Simulation summary

compound; case; functional; remark; result
Ru(0001) (clean surface); ordered monolayer of the thiol C6H6S (R-SH → RS* + ½ H2, R = phenyl), 2-molecule cell, 4.54 molecules/nm²; r²SCAN+rVV10 on rev-vdW-DF2 geometries; "this kind of calculation missed its lab check; such changes were mostly too negative"; work function change upon coating -2.21 eV
Mo(110) (clean surface); ordered monolayer of the carboxylic acid C13H10O2 (R-COOH → RCOO* + ½ H2, R = biphenyl-4-yl), 2-molecule cell, 4.09 molecules/nm²; optB88-vdW on rev-vdW-DF2 geometries; "this kind of calculation missed its lab check; such changes were mostly too negative; noisy by about 0.05 eV; a carboxylate has bent over, and binds through its carbon too"; work function change upon coating -0.88 eV
bare monoclinic HfO2(-111); ordered monolayer of the phosphonic acid C4H11O3P (R-PO(OH)2 → RPO3H* + H*, R = butyl, H* on a surface anion), 2.29 molecules per nm², 1 per cell; BEEF-vdW on rev-vdW-DF2 geometries; "this kind of calculation missed its lab check; such changes were mostly too negative; protons moved, so the layer isn't quite the equation's product"; WF shift vs. uncoated substrate (flat-band vacuum-level step) -1.24 eV
Al2O3(0001) (α phase, clean surface); ordered monolayer of the phosphonic acid C11H23O3P (R-PO(OH)2 → RPO3H* + H*, R = undec-10-enyl, H* on a surface anion), 1-molecule cell, 5.11 molecules/nm²; r²SCAN+rVV10 on rev-vdW-DF2 geometries; "this kind of calculation missed its lab check; such changes were mostly too negative; protons moved, so the layer isn't quite the equation's product; includes a rearrangement of the surface"; WF shift vs. uncoated substrate (flat-band vacuum-level step) 0.39 eV
bare Cu(111); ordered monolayer of the alkyne C12H5F17 (R-C≡CH → RCC* + ½ H2, R = 1H,1H,2H,2H-perfluorodecyl), 2.6 molecules per nm², 1 per cell; r²SCAN+rVV10 on rev-vdW-DF2 geometries; "this kind of calculation missed its lab check; such changes were mostly too negative"; work function change upon coating -0.21 eV
W(110) (clean surface); ordered monolayer of the alkyne C6H10 (R-C≡CH → RCC* + ½ H2, R = butyl), 1-molecule cell, 3.54 molecules/nm²; rev-vdW-DF2; "this kind of calculation missed its lab check; such changes were mostly too negative"; work function change upon coating -1.10 eV
bare monoclinic ZrO2(-111); ordered monolayer of the phosphonic acid C12H27O3P (R-PO(OH)2 → RPO3H* + H*, R = dodecyl, H* on a surface anion), 2.25 molecules per nm², 1 per cell; BEEF-vdW on rev-vdW-DF2 geometries; "this kind of calculation missed its lab check; such changes were mostly too negative; protons moved, so the layer isn't quite the equation's product"; WF shift vs. uncoated substrate (flat-band vacuum-level step) -0.94 eV
clean monoclinic WO3(001); ordered monolayer of the thiol C4H10S (R-SH → RS* + H*, R = butyl, H* on a surface anion), 2-molecule cell, 3.69 molecules/nm²; r²SCAN+rVV10 on rev-vdW-DF2 geometries; "this kind of calculation missed its lab check; such changes were mostly too negative; protons moved, so the layer isn't quite the equation's product"; WF shift vs. uncoated substrate (flat-band vacuum-level step) -1.95 eV
uncoated Cu2O(111) substrate; ordered monolayer of the phosphonic acid C11H26NO3P (R-PO(OH)2 → RPO3H* + H*, R = 11-aminoundecyl, H* on a surface anion), 1-molecule cell, 3.23 molecules/nm²; r²SCAN+rVV10 on rev-vdW-DF2 geometries; "this kind of calculation missed its lab check; such changes were mostly too negative; a non-stoichiometric surface may be more stable; includes a rearrangement of the surface"; WF shift vs. uncoated substrate (flat-band vacuum-level step) -1.66 eV
bare anatase TiO2(101); ordered monolayer of the phosphonic acid C12H11O3P (R-PO(OH)2 → RPO3H* + H*, R = biphenyl-4-yl, H* on a surface anion), 2.58 molecules per nm², 1 per cell; optB88-vdW on rev-vdW-DF2 geometries; "this kind of calculation missed its lab check; such changes were mostly too negative"; WF shift vs. uncoated substrate (flat-band vacuum-level step) -1.81 eV
bare Ag(111); ordered monolayer of the thiol C12H26S (R-SH → RS* + ½ H2, R = dodecyl), 3.97 molecules per nm², 2 per cell; rev-vdW-DF2; "this kind of calculation missed its lab check; without the metal adatoms that real thiolates bind; such changes were mostly too negative"; work function change upon coating -0.76 eV
Co(0001) (clean surface); ordered monolayer of the thiol C4H10S (R-SH → RS* + ½ H2, R = butyl), 1-molecule cell, 4.76 molecules/nm²; r²SCAN+rVV10 on rev-vdW-DF2 geometries; "this kind of calculation missed its lab check; such changes were mostly too negative"; work function change upon coating -1.97 eV
bare AlN(10-10); ordered monolayer of the thiol C8H18S (R-SH → RS* + H*, R = octyl, H* on a surface anion), 4.32 molecules per nm², 2 per cell; r²SCAN+rVV10 on rev-vdW-DF2 geometries; "this kind of calculation missed its lab check; such changes were mostly too negative"; WF shift vs. uncoated substrate (flat-band vacuum-level step) -0.31 eV
uncoated TiN(100) substrate; ordered monolayer of the thiol C4H10S (R-SH → RS* + ½ H2, R = butyl), 1-molecule cell, 3.74 molecules/nm²; BEEF-vdW on rev-vdW-DF2 geometries; "this kind of calculation missed its lab check; such changes were mostly too negative"; work function change upon coating 0.98 eV
Rh(111) (clean surface); ordered monolayer of the thiol C8H18S (R-SH → RS* + ½ H2, R = octyl), 1-molecule cell, 5.36 molecules/nm²; BEEF-vdW on rev-vdW-DF2 geometries; "this kind of calculation missed its lab check; such changes were mostly too negative"; work function change upon coating -1.81 eV
bare Ta(110); ordered monolayer of the carboxylic acid C13H26O2 (R-COOH → RCOO* + ½ H2, R = dodecyl), 4.35 molecules per nm², 1 per cell; rev-vdW-DF2; "this kind of calculation missed its lab check; such changes were mostly too negative; a carboxylate has bent over, and binds through its carbon too"; work function change upon coating -1.65 eV